First-principles data

With a mean-field microkinetic model on RPBE//rev-vdW-DF2 (worse than guessing on published processes), we obtain for thermal ALD of MoSi2 on Si-terminated tetragonal MoSi2(112) from MoH2Cp2, then Si2H6 (doses: 10 Pa for 2 s then 100 Pa for 10 s, with 5 s purges) (remark: this model missed its lab check; growth from the precursor alone may be false; the model has no sink for the precursor's carbon, so any that stays limits growth; saturation is unsure, as dense layers rebuild the surface; no growth of MoSi2; that may be false, as this functional puts deposition too far uphill) a net Mo growth per cycle at 400 °C of 0.00 atoms/nm² and a net Si growth per cycle at 400 °C of 0.00 atoms/nm².
Calculations on three-reactant thermal ALD of molybdenum on the Mo(110) facet, with a MoO₂F₂ dose, then a HI dose, then a H₂ dose (doses: 10 Pa for 2 s then 100 Pa for 10 s then 100 Pa for 10 s, with 5 s purges) with a mean-field microkinetic model on optB88-vdW//rev-vdW-DF2 (worse than guessing on published processes) (remark: this model missed its lab check; saturation is unsure, as dense layers rebuild the surface; no growth of Mo, with solid MoO2 favoured; that may be false, as this functional puts deposition too far uphill) yield a net Mo growth per cycle at 300 °C of 0.00 atoms/nm² and a net Mo growth per cycle at 400 °C of 0.00 atoms/nm².
With a mean-field microkinetic model on optB88-vdW//rev-vdW-DF2 (worse than guessing on published processes), we obtain for Mo₃Si-on-Mo₃Si(110) thermal ALD (Si-terminated starting surface, MoCl₅ pulse then SiH₂I₂ pulse) (doses: 10 Pa for 2 s then 100 Pa for 10 s, with 5 s purges) (remark: this model missed its lab check; some by-products' volatility is assumed; no growth of Mo3Si; that may be false, as this functional puts deposition too far uphill; the amount may depend on the film's assumed reach; a gap in growth may be false, as a full layer can jam in the model) a net Mo growth per cycle at 100 °C of 0.019 atoms/nm² and a net Si growth per cycle at 100 °C of 0.038 atoms/nm².